{"formula": "Si dangling bond (backed by three O) near the interface of SiO2 on Si(001) under 1.5% biaxial tension", "case": "at a depth of 3.6 Å in amorphous SiO2 from interface 2", "xc": "HISS", "remark": "one site in one model; one charge is only metastable; the same calculation in HSE06 missed its lab check", "0/-1 CTL with respect to the VBM of Si [eV]": 2.16}